DFT-LDA predicts that a neutral P vacancy defect (Vac(P)) (site 4 of 4) in Ga₂AlP₂As in P1 (relative to the pure elements, supercell of 24 atoms) has a formation energy E_f of 3.22 eV.

GGA-PBEsol predicts that Hg-site Ga (Ga(Hg)) in TlHgAsS₃ in Cmce (site fraction 1/4) has an energy of substitution of -0.46 eV.

TPSSh predicts that K2NiF4-type dicalcium silicate has a calculated max. energy gap near EF of 5.447 eV and a calculated HOMO-LUMO gap of 5.447 eV.

OFR2 gives Au substituting for Ru in Nb6MoRu in I4/mmm (1 in 4) (remark: doubtful: it includes the strain energy of another functional's geometry) an energy of substitution of 0.96 eV.

GGA-PBEsol gives the (100) surface of SrCuGaN in P4/nmm (15.0 Å film) a work function of 2.85 eV.

HSE06+D3 predicts that Sb₄AsPTeS₃ in Cm has an average distance between As and its 3 nearest neighbours of 2.569 Å and an average distance between P and its 3 nearest neighbours of 2.510 Å.

HSE gives the (110) surface plane of PtGaAl₄ in I4₁/amd (6.3 Å thin film) a mean density of states in a window of roughly ±0.2 eV centred on EF of 0.322 states/eV per atom.

DFT-LDA predicts that the (110) surface plane of Ge₂SbTe₄ in C2/m (3.9 Å thin film) (remark: doubtful: it includes the strain energy of another functional's geometry) has a surface formation energy of 0.41 J m⁻².

WC predicts that NaAuPbSe₂ in P2/c (remark: doubtful: it includes the strain energy of another functional's geometry) has a ΔHf of -0.52 eV atom⁻¹.

GGA-PBEsol gives the (001) surface plane of CrPd₃Au in C2/c (4.5 Å thin film) (remark: not the ground state) a mean density of states in a window of roughly ±0.2 eV centred on EF of 1.092 states/eV per atom, a spin polarisation in the vicinity of the Fermi level of 63.74 % and a largest single-site spin moment (m_max) of 3.293 μ_B.

GGA-PBEsol predicts that ScTi₂Ga₄ in I4/mmm has a cell volume per atom of 16.4 Å³ per atom.

DFT-LDA predicts that Al-site Hg (Hg(Al)) in Ir₇Al in Fm3̄m (site fraction 1/4) (remark: doubtful: it includes the strain energy of another functional's geometry) has an energy of substitution of 2.85 eV.

HSE predicts that a neutral Si vacancy defect (Vac(Si)) (site 2 of 7) in ordered Ge₀.₅Si₃.₅C in R3m (relative to the pure elements, supercell of 30 atoms) (remark: doubtful: it includes the strain energy of another functional's geometry) has a formation energy E_f of 2.40 eV.

r²SCAN predicts that a neutral Ba interstitial in Ba2Mg4GaSn3 in P-4m2 (30-atom cell) has a mean density of states in a window of roughly ±0.4 eV centred on EF of 0.231 states/eV per atom.

HSEsol predicts that the (112̄0) surface plane of KPrS₂ in R3̄m (4.1 Å thin film) (remark: doubtful: this k-mesh is coarse for a metal) has a valence band maximum below the vacuum level of 5.47 eV.

HSE gives a (100) surface slab of Sr₂Pd₂Ga (thickness: approx. 10 Å, indexing: ordered cell, substitution: Ca for outermost Sr) a mean density of states in a window of roughly ±0.2 eV centred on EF of 0.414 states/eV per atom.

r²SCAN+rVV10 predicts that a neutral Ba vacancy defect (Vac(Ba)) in Ba₂CrNbO₆ in Fm3̄m (relative to the pure elements, supercell of 40 atoms) (remark: not the ground state) has a formation energy E_f of 8.30 eV.

HSE predicts that the (100) surface of YRhBi2 in P4/nmm (6.8 Å film) (remark: doubtful) has an electron affinity (EA) of 3.90 eV.

GGA-PBEsol predicts that the (010) surface of NbW2Mo in Immm (6.7 Å film) has a mean density of states in a window of roughly ±0.2 eV centred on EF of 1.006 states/eV per atom.

GGA-PBEsol gives Ru2Al3 in I4/mmm a mean density of states in a window of roughly ±0.4 eV centred on EF of 0.340 states/eV per atom.

GGA-PBEsol predicts that the (001) surface plane of Ti₂Nb₃N₅ in C2/m (9.7 Å thin film) has a mean density of states in a window of roughly ±0.2 eV centred on EF of 0.386 states/eV per atom.

GGA-PBEsol predicts that a neutral As vacancy defect (Vac(As)) (next to 3 Sc and 3 Y) in Y₅Sc₃As₈ in R3̄m (relative to the pure elements, supercell of 32 atoms) has a formation energy E_f of 3.15 eV.

MS0 gives Si-site Sn (Sn(Si)) in CaZnSi in P6₃/mmc (with 12.5% tin) a mean density of states in a window of roughly ±0.4 eV centred on EF of 0.253 states/eV per atom.

r²SCAN predicts that a neutral In vacancy defect (Vac(In)) (site 2 of 8) in ordered InP₀.₅As₀.₂₅Sb₀.₂₅ in Cm (relative to the pure elements, supercell of 32 atoms) (remark: doubtful) has a formation energy E_f of 3.34 eV.